{"compound": "low-density amorphous structure of InGaZnO4 at 4.75 grams per cubic centimetre", "system": "In atom (neighbours O at 2.11, 2.11, 2.12 and 2.13 Å; H at 1.89 Å; nearest metal Zn at 3.09 Å; 1.89 Å from the defect) at an O vacancy holding one H (charge 0; as H on metal; the missing O was bonded to 2 In and 1 Ga; nearest metals Ga at 1.7 Å, In at 1.9 Å, Ga at 3.3 Å, In at 3.4 Å and Zn at 3.7 Å)", "method": "HSE06 on r2SCAN geometries", "remark": "a learned potential made the glass; this form is never the stable one in HSE06", "spin-up minus spin-down s-electron count in the atomic PAW sphere [electrons]": 0.004, "p-orbital spin population in the atom's PAW sphere [electrons]": 0.003, "d contribution to the atomic spin moment inside the PAW sphere [electrons]": 0.001}